First-principles data

When an isolated sheet of monoclinic WMoS3Se (No. 6) (layer count 1) is calculated with vdW-DF-cx (remark: doubtful), the E_vac − E_CBM is 4.15 eV.

When monoclinic Bi2Nb2Te3Se5 (No. 6) is calculated with PBE+D3(BJ), the avg. NN distance (Te) is 2.902 angstrom and the avg. NN distance (Se) is 2.560 angstrom.